formula & space group & case & theory & remark & result & experiment \\
\hline
GaBAs$_{2}$ & I-42d & H interstitial (H$_{i}$) & r²SCAN, against HSE06's band edges & - & depth of the donor charge transition level from the CBM 0.89 eV; E$_{A}$ − E$_{V}$ 0.60 eV; deepest defect level measured from the nearest band edge 0.60 eV; E$_{f}$(H_i⁺, E$_{F}$ = E$_{VBM}$) 1.67 eV & - \\
PaOF3 & R-3c & - & r²SCAN+rVV10 & - & rigidity modulus 81 GPa; E-modulus 186 GPa & - \\
alpha-SnSe & - & - & HSE06 & - & computed bandgap 0.94 eV & band gap 0.9 eV (Pnma, indirect) \\
K-Ba-Ag compound KBa$_{3}$Ag$_{4}$ & Pmm2 & - & r²SCAN+rVV10 & - & volume per atom 35.0 Å³/atom & - \\
Ba$_{3}$V$_{6}$O$_{17}$(O$_{2}$) & P1 & - & r2SCAN & - & rigidity modulus 24 GPa; E-modulus 64 GPa & - \\
K2VSbSe2S3 & Ama2 & - & an optimally tuned hybrid with spin-orbit coupling & - & computed bandgap 2.86 eV & - \\
BaGd$_{7}$Sc$_{7}$HfO$_{16}$ (010) & Cm & - & r2SCAN & - & surface energy σ 1.31 J/m^2 & - \\
gold indium aluminum sulfide (Au$_{17}$InAl$_{18}$S$_{36}$) & Amm2 & - & B3LYP & - & magnetic moment 0.00 μB/atom & - \\
perite (PbBiO$_{2}$Cl) & - & - & r2SCAN & - & magnetic moment 0.00 μB/atom & - \\
α-Mg$_{3}$Sb$_{2}$ & - & - & r²SCAN+rVV10 & - & computed bandgap 0.56 eV & band gap 0.82 eV (hexagonal) \\
CaNdNiTaO$_{6}$ & Pc & - & PBE0 & - & density 7.16 g/cm³; formation energy with respect to competing phases -4 meV per atom & - \\
ThSb$_{3}$N & P2$_{1}$/m & - & r²SCAN+rVV10 & - & formation energy -0.86 eV per atom & - \\
strontium magnesium silicide (SrMgSi) & Pnma & - & the study of doping limits (r²SCAN, against HSE06's band edges) & - & n-type pinning energy below the CBM -0.59 eV; p-type pinning level E$_{pin}$ − E$_{VBM}$ -0.65 eV; doping limit (lesser of n-type and p-type) -0.65 eV & - \\
Sc-Cu-Au compound Sc$_{4}$CuAu$_{3}$ & Im-3m & (321) face & r2SCAN & - & surface energy σ 1.37 J/m^2 & - \\
niobium molybdenum nitride (NbMoN$_{3}$) & Cmcm & (131) face & r2SCAN & - & surface energy σ 1.44 J/m^2 & - \\
GeNb$_{3}$S$_{6}$ & R-3c & - & r²SCAN+rVV10 & - & surface energy weighted by Wulff facet area fractions 0.59 J/m^2; fractional area of the dominant set of symmetry-equivalent faces on the Wulff polyhedron 65 %; equilibrium crystal shape (ECS) flatness 4.13; elongation of the Wulff shape 1; E$_{form}$ (5 nm NP) -1.013 eV per atom & - \\
GeSi$_{2}$O$_{6}$ (110) & C2/c & atoms: as cut, against: GaAs & r²SCAN+rVV10 & - & semilocal ionization energy 9.56 eV; semi-local DFT electron affinity (EA) 4.30 eV; conduction band offset relative to GaAs (semilocal DFT) -0.21 eV; hole barrier height Φ$_{h}$ from GaAs (semilocal DFT) 4.43 eV; minimum band offset relative to GaAs (semilocal DFT) -0.21 eV & - \\
potassium vanadium oxide (KVO$_{3}$) & Pbcm & (010) face & r2SCAN & - & surface energy σ 0.33 J/m^2 & - \\
Cs2ScInF6 & Fm-3m, no. 225 & - & r2SCAN & - & magnetic moment 0.00 μB/atom & - \\
KLaZn$_{2}$Sb$_{2}$O & P4/nmm & - & r²SCAN+rVV10 & - & formation energy -1.29 eV per atom & - \\
copper nickel fluoride (CuNiF$_{6}$) & R-3 & (0001) face, another cut & r²SCAN+U+rVV10 & may be polar & surface energy σ 1.21 J/m^2 & - \\
RbAgIn2O4 & P-3m1 & - & r2SCAN & - & formation energy -1.49 eV per atom & - \\
Hf$_{3}$GeO$_{8}$ (111) & P-43m & - & r2SCAN & - & surface energy σ 1.51 J/m^2 & - \\
Hf$_{2}$GeSi$_{3}$ & Amm2 & - & r2SCAN & - & density 8.57 g/cm³; formation energy with respect to competing phases 38 meV per atom; DOS at E$_{F}$ 0.23 per eV per atom & - \\
lanthanum copper gallium oxide (La$_{15}$Cu$_{16}$GaO$_{48}$) & Cm & - & r²SCAN+U & - & computed bandgap 0.59 eV & - \\
Hf6NbN8 & Fm-3m & - & PBEsol & - & volume per atom 11.8 Å³/atom & - \\
Zn4In3GaAs4Te4 & P1 & - & r²SCAN+rVV10 & - & hydrogenic donor binding energy 5.4 meV; donor Bohr radius 102.7 Å; ε$_{static}$ (point-charge screening) 13.1 & - \\
Co-Ir-Zn compound Co$_{8}$Ir$_{15}$Zn$_{9}$ & P-6m2 & - & r2SCAN & the magnetic order is undecided & magnetic moment 0.64 μB/atom & - \\
Rb$_{15}$LiAg$_{8}$Tb$_{8}$Cl$_{48}$ & R3m & no spin & r²SCAN+rVV10 & - & formation energy -2.15 eV per atom & - \\
Cu$_{3}$Ga$_{5}$Sb$_{2}$S$_{6}$ & I-43m & - & r2SCAN & - & magnetic moment 0.00 μB/atom & - \\
cesium zinc cobalt telluride (CsZnCoTe$_{3}$) & C222$_{1}$ & - & r²SCAN+rVV10 & - & density 5.40 g/cm³; formation energy with respect to competing phases 154 meV per atom; cohesive energy per atom 2.96 eV per atom; DOS at E$_{F}$ 0.24 per eV per atom & - \\
HfAuGa & P-6m2 & neutral Ga vacancy, Ga-rich & r2SCAN & - & formation enthalpy 2.33 eV & - \\